First-principles data

At the r2SCAN+rVV10 level, Pb(OH)Br [C2/m] shows a volume of 19 Å3/atom.

At the r2SCAN level, Co₂₁In₂B₆ [Fm3̄m] shows a volume of 10 Å3/atom.

At the r2SCAN level, LaPt₂B₂C [I4/mmm] shows a formation energy per atom of -0.7 eV/atom.

According to HSE06, Zn₂Si₂SbAs₃ [C2] has a volume of 23 Å3/atom.

According to an optimally tuned hybrid (PBE-based), ε-Ag₂V₄O₁₁ has a tuned fraction of short-range exact exchange of 38.3 % and a spread of the Wannier function used for tuning of 0.95 Å².

At the r2SCAN, with independent particles level, L11 NiCu [R3̄m] shows a 248 nm k value of the film of 1.48 and a film refractive index at 248 nm of 1.77.

At the r2SCAN, for the best-conducting or the mean polarisation level, MgZr₄N₅ [C2/m] shows an energy of the lowest-lying plasmon mode for the most conducting or the mean polarization of 2.57 eV.

According to Boltzmann equation in PET-MAD, on a structure that the potential relaxed and DFT didn't, BaSrCl₄ [I4₁/amd] (temperature: 300) has a coherence fraction κC/κL at room temperature (MLIP, BTE) of 18.00 %, a 4-phonon scattering normalised by total scattering for heat-transporting modes at room temperature (phonon Boltzmann equation, MLFF) of 11.0 %, a thermal-conductivity-weighted median phonon mean free path at room temperature from the BTE with a machine-learning interatomic potential of 13.6 nm, a BTE-calculated a-axis lattice thermal conductivity κL at room temperature using a machine learning potential (MLP) of 1.79 W m⁻¹ K⁻¹, a κ_lat along the b axis at room temperature from the phonon Boltzmann equation with a machine-learned potential of 1.79 W m⁻¹ K⁻¹ and a c-axis κ_lat at room temperature from Boltzmann transport with a machine-learned force field of 1.65 W m⁻¹ K⁻¹.